crystal	symmetry	system	theory	remark	result
glassy GeSe2	-	one CO molecule, deepest energy well in a single cell, centered 3.29 Å from the closest atom of the undisturbed matrix, with a closest contact of 3.41 Å between C and Se	r²SCAN+rVV10	not checked against measurements; a learned potential made the glass	solution energy E_sol (gas-phase reference, negative = bound) -0.25 eV; zero-point energy correction to the solution energy 0.03 eV
Ti5Si3	P63/mcm	K on Si's site	r2SCAN meta-GGA	not checked against measurements	heat of solution of potassium (references: bulk K and bulk Si) 8.19 eV
WN	Pm-3m, No. 221	Y-for-W substitution (Y(W))	RPBE on r²SCAN geometries	not checked against measurements	heat of solution of yttrium (references: bulk Y and bulk W) 1.10 eV
excess Tl atom dissolved in porous OSG (SiCOH) at two methyl groups per three Si	-	q = +2, E_F = E_g/2 above the VBM, average of the lowest-energy sites of all cells	r²SCAN+rVV10 on r²SCAN geometries	not checked against measurements; the glass is a bond-switching model	heat of solution relative to bulk Tl 4.50 eV; solution energy referenced to the isolated Tl atom 2.15 eV
TiAlN2	I41/amd	Pd on Ti's site, an ordered alloy	PBEsol on r²SCAN geometries	not checked against measurements	heat of solution of palladium (references: bulk Pd and bulk Ti) 6.13 eV
NbSi2	P6_222, No. 180	Zr-for-Si substitution (Zr(Si))	r2SCAN meta-GGA	not checked against measurements	heat of solution of zirconium (references: bulk Zr and bulk Si) 1.86 eV
Mo3Si	Pm-3n	interstitial Pd	optB86b-vdW on r²SCAN geometries	not checked against measurements	dissolution energy of Pd, referenced to bulk Pd 5.68 eV
Os	P6_3/mmc, No. 194	substitutional In atom (In(Os))	PBEsol on r²SCAN geometries	not checked against measurements	dissolution energy of In, referenced to bulk In 2.15 eV
interstitial Be in amorphous Ru50Zr50	-	atom relaxed after insertion at the largest voids, unweighted mean over sites	PBEsol on r²SCAN geometries	not checked against measurements; a learned potential made the glass	heat of solution relative to bulk Be -0.62 eV
an extra Ti atom in hydrogenated amorphous silicon nitride (SiN:H) with 20% H	-	charge +3, Fermi level at mid-gap, mean over cells' lowest sites	PBEsol on r²SCAN geometries	not checked against measurements; the glass is a bond-switching model	heat of solution relative to bulk Ti 2.49 eV; solution energy referenced to the isolated Ti atom -3.34 eV
TiB2	P6/mmm	Cr on Ti's site	PBEsol on r²SCAN geometries	not checked against measurements; may not be converged with the cell's size	heat of solution of chromium (references: bulk Cr and bulk Ti) 2.58 eV
interstitial Pd in amorphous W64B20N16	-	atom relaxed after insertion at the largest voids, unweighted mean over sites	r2SCAN meta-GGA	not checked against measurements; a learned potential made the glass	heat of solution relative to bulk Pd 0.78 eV
TaC	Fm-3m	V on Ta's site	r2SCAN meta-GGA	not checked against measurements	heat of solution of vanadium (references: bulk V and bulk Ta) 0.34 eV
IrSi	Pnma, No. 62	Zn-for-Ir substitution (Zn(Ir)), rich limits from the elemental reference phases or the onset of spontaneous vacancy formation, neglecting secondary compound phases	RPBE on r²SCAN geometries	not checked against measurements	heat of solution of bulk zinc at the Ir-rich limit 0.92 eV; heat of solution of bulk zinc at the Si-rich limit -0.41 eV
TiSi2	Fddd, No. 70	vanadium-for-Ti substitution	RPBE on r²SCAN geometries	not checked against measurements	heat of solution of vanadium (references: bulk V and bulk Ti) 0.28 eV
Ti3SiC2	P63/mmc	interstitial Zn	optB86b-vdW on r²SCAN geometries	not checked against measurements	dissolution energy of Zn, referenced to bulk Zn 1.41 eV